BaPa2O6 (P63/mcm); DFT-HSE06; calculated band gap 5.0 eV
hexagonal BaBiRb (P-62m); r2SCAN+rVV10; bulk modulus 19 GPa
triclinic Cu3O8V2 (P-1); DFT-r2SCAN; maximum magnetic moment on an individual atom 0.64 μB; magnetization 0.00 T; E(lowest non-FM order) − E(FM) -22 meV per magnetic atom
tetragonal CoFeNiO4 (P4122); r2SCAN+U; maximum magnetic moment on an individual atom 3.92 μB; magnetization 0.49 T; E(lowest non-FM order) − E(FM) -225 meV per magnetic atom
CoF3 (C2/c), transition: Néel; PBE force theorem, mean field; MFA Néel temperature from force-theorem J_ij 248 K
Fe2Ir2Al (I4/mmm), pair: Al Fe; PET-OMATPES, in a cluster expansion on structures that the potential relaxed and DFT didn't; disordering temperature from a cluster expansion fitted to a machine-learning potential 3429 K; proportion of antisites at 1000 K predicted by a cluster expansion of machine learning interatomic potential energies 1.6 %; cluster-expansion ordering energy based on a machine-learned interatomic potential 116 meV atom⁻¹
rhombohedral I3TlYb (R-3); DFT-r2SCAN; net magnetic moment μ 0.0 Bohr magnetons per atom
trigonal FeSe6Ta2 (P-31m); DFT-HSE06; calculated band gap 0.3 eV
orthorhombic Cr3Li5O8 (F222); DFT-r2SCAN; maximum magnetic moment on an individual atom 2.03 μB; magnetization 0.61 T; Fermi-level spin polarization magnitude 100 %; E(lowest non-FM order) − E(FM) 29 meV per magnetic atom
tetragonal BCsS4Si (I-4); DD-RSH-CAM with spin-orbit coupling; calculated band gap 5.5 eV
tetragonal Bi2ILuO4 (P4/mmm); r2SCAN, Reuss's bound at 300 K; r2SCAN-calculated K_Reuss at 300 K 63.5 GPa
Cu2MgI4 (P-3m1); r2SCAN+rVV10; ΔE_f -0.6 eV atom⁻¹
rhombohedral Li3N3OsSr (R-3); DFT-r2SCAN; ΔE_f -0.5 eV atom⁻¹
orthorhombic CNTaU (Pnma); DFT-r2SCAN; ΔE_f -1.1 eV atom⁻¹
hexagonal AsCTi2 (P63/mmc); the RPA on formation and cohesion (on PBEsol's orbitals); RPA cohesive energy 5.58 eV atom⁻¹
Yb2NiPb (Amm2); DFT-PBE; mass per unit volume 9.90 g cm⁻³; formation energy with respect to competing phases 167 meV atom⁻¹; cohesive energy 3.03 eV atom⁻¹; N(E_F) 1.22 per eV per atom